Simulation summary

HSE06 (relaxed in HSE06) predicts that O at an interstitial site in amorphous In-Ga-Zn oxide (In:Ga:Zn = 2:1:3 at. ratio) (at a site where it rests at charge 0 as a peroxide ion, with O bonded to Zn at 1.95 Å, Zn at 1.97 Å, Zn at 2.43 Å, and O bonded to Zn at 1.95 Å, In at 2.22 Å) (remark: a learned potential made the glass; not checked against measurements, and a related check on crystals missed; one site in one model; a lower form of another sort isn't counted) has a correlation energy U including structural relaxation of -1.43 eV.
r2SCAN+rVV10 with PBEsol's Born charges and ε∞ predicts that perovskite SrHfO₃:Ba (4 Ba_Sr per 8 f.u.) (one quasi-random cell, stress-free, space group Pmm2, pseudocubic axes a ≤ b ≤ c, single domain at 0 K and fixed strain) (remark: not checked against measurements) has a large-signal permittivity along b over ±1 MV/cm of 36.4, a change in polarization along b on applying 1 MV/cm of 3.13 μC/cm2 and an energy stored per unit volume in a 1 MV/cm field parallel to b of 1.57 J/cm³.
RPBE ΔSCF on r2SCAN+rVV10 geometries gives an N atom (in C10H31N5Ta, which has no bond to the surface; bonded to H, 2 C and Ta) of reacted Ta(NMe2)5 (turned into C10H31N5Ta (with H from the slab, with no bond to the surface)) on 1 ML H(fcc)/Ru(0001) (coverage 0.99 per nm²) (remark: its lab check passed, but had no case like this; other products may be lower; the hole is probably overscreened in this small cell; a charge-transfer final state, so the main line may lie higher) a N 1s core-level binding energy (CLBE, Fermi-level reference, aligned to one measured peak) of 400.78 eV.
r2SCAN+rVV10 gives an isolated slab with 6 metal-atom layers built from bulk antipolar Pbca HfO₂ in the (001) orientation (indexed on a 10.0 × 5.2 × 5.0 Å cell, at +3% biaxial strain, bare) (remark: not checked against measurements; the k-mesh can miss a band edge) an energy from the valence band maximum to the vacuum level (average of both surfaces) of 8.09 eV, an average electron affinity (EA) of the top and bottom surfaces of 3.70 eV and a calculated energy gap (counting any surface states) of 4.4 eV.
r2SCAN on r2SCAN+rVV10 geometries gives a surface Ti atom (bonded to 8 Si, and to O of the adsorbate; level with the adsorbate-free surface's top heavy atom) beside intact adsorbed H2O on pristine C54 TiSi₂(001) (coverage 0.64 per nm²) (remark: the thin slab distorts; the surface is metastable, as it has a lower form) a ground-state Bader charge of Ti of 1.32 e and a Bader charge on Ti in the core-hole state, including the charge of the hole of 0.92 e.
DFT (LDA) gives tetragonal (P42/nmc) ZrO2 with Ca on 3.12% of the cation sites and compensating vacancies on 1.56% of the O sites (clamped to the polar phase's (111) plane at -3% biaxial strain, in its own lowest orientation, one quasi-random Zr31CaO63 cell) (remark: the same calculation in r2SCAN+rVV10 missed its lab check) a mean static dielectric constant at fixed strain of 31.3, a static permittivity normal to the film at fixed strain, with its fourfold axis at about 55° to the film's normal of 36.3, a smallest principal component of the clamped static dielectric tensor of 20.2, an intermediate principal static κ at fixed strain of 33.5 and a largest principal static relative permittivity ε^S of 40.2.
DFT-r2SCAN gives the fcc Rh(001)/N (6.9 atoms/nm²)/fcc Rh(001) interface (listed from the bottom up, close-packed rows parallel) (remark: this method missed its lab check; an idealized interface; it has moments that may be an artifact) a W_sep,min of 3.29 J m⁻².
scalar-relativistic CCSD(T) gives a neutral In atom interacting with a neutral Cs atom in vacuum (lowest electronic state found, relative to the separate atoms) (remark: not checked against measurements) an energy relative to the separated atoms at R = 1.6 Å of 32.70 eV, an energy relative to the separated atoms at R = 1.8 Å of 16.92 eV, an energy relative to the separated atoms at R = 2 Å of 8.837 eV, an energy relative to the separated atoms at R = 2.2 Å of 4.567 eV, an energy relative to the separated atoms at R = 2.4 Å of 2.247 eV and an energy relative to the separated atoms at R = 2.6 Å of 0.968 eV.
scalar-relativistic r2SCAN predicts that an isolated pair of neutral B and La atoms (lowest electronic state found, classical scattering by the repulsive part of the potential, by centre-of-mass energy) (remark: not checked against measurements) has a transport cross section at 100 eV of 2.83 Å², a transport cross section at 300 eV of 1.57 Å², a transport cross section at 1000 eV of 0.726 Å² and a transport cross section at 3000 eV of 0.309 Å².
PBEsol (partly with r2SCAN force constants) + T-matrix and Boltzmann transport predicts that a Sn substitutional on As in AlAs (aluminum arsenide) (charge -1, no free-carrier scattering, 1e20 defects/cm³) (remark: the same calculation in r2SCAN missed its lab check on dopants that give free carriers; the defect's scattering is probably a little low) has a loss of lattice thermal conductivity (LTC) at 300 K of 49 % and an excess thermal resistivity at 300 K of 13 m K/kW.
r2SCAN-D4//ωB97X-D3(BJ) gives gaseous WH3 (name: tungsten trihydride) (remark: not checked against measurements) an ionization energy without geometry relaxation of 8.73 eV, an E(neutral) − E(anion) with both at the neutral equilibrium geometry of 0.50 eV, an AEA of 0.84 eV and an E(neutral) − E(anion) at the anion's equilibrium geometry of 1.51 eV.
LAK predicts that Rh₂MoO₆ (space group P4₂/mnm, tetragonal) (r2SCAN structure) (remark: it has a gap, or nearly one, in some functional, so may be no metal) has a G/A (ballistic) across (001) of 0.0703 ×10¹⁵ S/m², a G/A (ballistic) across (100) of 0.0571 ×10¹⁵ S/m², a G/A (ballistic) across (110) of 0.0606 ×10¹⁵ S/m², a G/A (ballistic) across (101) of 0.0603 ×10¹⁵ S/m² and a G/A (ballistic) across (111) of 0.0615 ×10¹⁵ S/m².
r2SCAN+rVV10//rev-vdW-DF2 gives an adlayer of NH on N/Ti-terminated TiN(100) (1.07 nm² cell) (remark: not checked against measurements) an average formation energy per adsorbed species at 0.9 per square nanometre, relative to NH₃ and H₂ in the gas phase of 0.51 eV and an average formation energy per adsorbed species at 3.7 per square nanometre, relative to NH₃ and H₂ in the gas phase of 0.62 eV.
LAK with a full core hole on r2SCAN geometries gives an O atom (neighbours Zn at 1.94 Å (which has 4 O), Zn at 2.01 Å (5 O), Zn at 2.04 Å (4 O), In at 2.05 Å (4 O)) in a-InGaZnO (In:Ga:Zn = 5:1:6) (defect-free, quenched sample 4, 1 eV broadening, energy scale calibrated to ZnO's measured peak) (remark: such values missed their lab check; a learned potential made the glass) an onset energy of the oxygen K-edge NEXAFS spectrum at the 0.25 Mb level of 531.70 eV, a centroid energy of the O K-edge absorption spectrum between 528 and 548 eV of 538.63 eV, an energy position of peak 1 of 3 in the O K-edge X-ray absorption near-edge structure of 535.2 eV, an energy of the 2nd of 3 maxima in the oxygen K-edge X-ray absorption spectrum of 540.5 eV and a hν at O K-edge XAS peak 3 of 3 of 547.1 eV.
TASK on r2SCAN+rVV10 geometries predicts that 2H-MoSe2 (P63/mmc) with P on 1.56% of the Se sites (5.0×10²⁰ cm⁻³) (bulk layered crystal, periodic array of neutral dopants, at the undoped r2SCAN+rVV10 lattice, no spin-orbit coupling) (remark: the same calculation in HSE06 missed its lab check) has a calculated doping-induced change in the separation of the host-like conduction and valence band edges of -0.071 eV.
DFT-r2SCAN predicts that an O atom (bonded to 1 Ga and 2 Zn; 2.95 Å from the defect) at an O vacancy holding two H (charge +2; as one H on metal and a hydroxyl; the missing O was bonded to 2 Ga and 1 Zn; nearest metals Ga at 1.8 Å, Ga at 1.9 Å, Zn at 2.3 Å, Zn at 2.7 Å and Zn at 3.6 Å) in amorphous Ga-Zn mixed oxide with a molar Ga-to-Zn ratio of 1:2 (remark: such values missed their lab check; a learned potential made the glass; the sign means little, as η is near 1) has a C_Q (e²qQ/h) of ¹⁷O of 4.69 MHz and an electric field gradient asymmetry parameter of 0.92.
rev-vdW-DF2 gives Ru(acac)(CO) adsorbed on Al-terminated RuAl(100) (acac: acetylacetonate) (remark: this method missed its lab check) an E_form using solid Ru and CH₄, H₂O and H₂ gases as references of 4.42 eV.
HSE06 + a hydrogenic model with r2SCAN's band mass predicts that a Hf substitutional on Al in ordered In₀.₇₅Al₀.₂₅As (space group P4̄3m, cubic) (an ordered alloy) (remark: spin-orbit coupling matters here, and is left out; less sure for a partly filled d or f shell; this method missed its lab check) has a (+/0) thermodynamic transition level above the valence band edge of 1.04 eV and a (+/0) thermodynamic transition level below the conduction band edge of 0.00 eV.
r2SCAN with spin–orbit coupling + Boltzmann transport with a constant mean free path gives NiPdGe (space group P4/nmm, tetragonal) (r2SCAN structure) (remark: the same calculation in r2SCAN missed its lab check; the mean Hall coefficient's sign depends on the scattering that is assumed) an ordinary RH at 295 K (H ∥ a, low-field limit, negative if electron-like) of -7.52 ×10⁻¹⁰ m³/C, an ordinary part of the weak-field Hall coefficient at 295 K for H//c (RH < 0 if electron-like) of -2.98 ×10⁻¹⁰ m³/C and an ordinary Hall effect (OHE) coefficient averaged over orientations at 295 K (weak field, negative for electrons) of -6.01 ×10⁻¹⁰ m³/C.
harmonic transition-state theory on rev-vdW-DF2 gives the reaction Al(N(CH3)2)I* → Al(N(CH3)2)* + I* on Al-terminated θ-CuAl2(001) (remark: this method missed its lab check on barriers; the surface itself rearranges) a lg(k_fwd/s⁻¹) at 200 °C of 6.5, a lg(k_fwd/s⁻¹) at 300 °C of 7.6, a lg(k_fwd/s⁻¹) at 400 °C of 8.3 and a log10 of the reverse rate constant in s⁻¹ at 300 °C, per site at unit coverages of 10.6.
B3LYP-D4/C-PCM gives the third transition state in the aqueous cleavage of the Si-O bond of Si(OH)F2-OSiH3 (a cluster model of SiO2) by water (helped by H2PO4⁻) (3 further explicit waters, etchant at 1 mol/L, associative path; at this point: H transfer) a length of the Si–O bond to the leaving group of 1.873 angstrom and a magnitude of the imaginary frequency ν‡ of 533 1/cm.
PBE0-D3(BJ)//ωB97X-D3(BJ) gives the reactant complex of the gas-phase ligand exchange MoH2Cp2 + AlI3 → MoHCp2I + AlHI2 (singlet) (remark: not checked against measurements) an enthalpy minus the summed enthalpies of the isolated reactants, all at 298 K of -143.8 kJ mol⁻¹.
DFT-HSE06 gives hydrogen-occupied oxygen vacancy (one H) in a-In-Ga-Zn-O, metal atomic ratio In:Ga:Zn = 2:1:1 (Fermi level at the conduction band minimum, against ½O2 and ½H2) (remark: a learned potential made the glass; not checked against measurements; some of its traps are shallow in r2SCAN, and may ionise in a larger cell) a σ of the defect formation energy E^f over all sampled sites for q = -1 of 0.51 eV.
LDA on r2SCAN+rVV10 geometries gives a Pca2_1 Hf₀.₅Zr₀.₅O₂ (100) slab in vacuum (6 cation layers) (polar axis c, Hf and Zr in alternate planes, 1×2 cell, bare, doped with 1 Sr for Hf and 1 O vacancy per 51 Å² cell, dopants in the outermost cation layer at the face with the lower vacuum level before doping) (remark: not checked against measurements) a solution energy with chemical potentials set by B1 SrO and m-HfO₂ of -1.052 eV per Sr and a dopant-induced change in the vacuum energy difference across the slab (surface with higher E_vac before doping minus the opposite surface) of 1.15 eV.